First-principles data

Task: estimate the r2SCAN+rVV10 result for one CO molecule on suspended monolayer 1H-MoS₂ with a vacancy of one Mo atom and all six S atoms bonded to it (chemisorbed) (remark: one such state, which may not be the lowest).
Answer: centre-of-mass height above the mid-plane of the sheet 0.00 Å, in-plane c.m. offset from the middle of the defect 0.93 Å, acute angle between the line from the molecule's O to its C and the sheet's normal 90 degrees, atoms-in-molecules (AIM) net charge of the molecule -1.09 e, smallest separation between carbon in the molecule and molybdenum in the sheet 1.96 Å and O-C bond distance in the molecule 1.261 Å